Calculated properties

[r2SCAN+rVV10] WF6 on α-cristobalite SiO2 (101) with 4.9 CH3 groups bonded to Si per square nanometre, intact molecule, surface coverage 0.61 nm^-2 (remark: at best metastable, as a reacted form is lower in r2SCAN+rVV10): deformation energy of the surface = 0.02 eV, deformation energy of the adsorbate = 0.00 eV, interaction energy of the deformed adsorbate and surface = -0.29 eV, nonlocal dispersion term of the adsorption energy = -0.22 eV